Simulation summary

formula; system; functional; bond distance R(C–H) [Å]; internuclear distance of the carbon-carbon bond [Å]; bond distance R(C–S) [Å]; height above the topmost non-hydrogen atom of the adsorbate-free surface [Å]
bare Cu(111); C atom (bonded to 2 H, C and S) of intact adsorbed EtSH, coverage 1.14 per nm²; r2SCAN+rVV10; 1.09; 1.51; 1.84; 3.2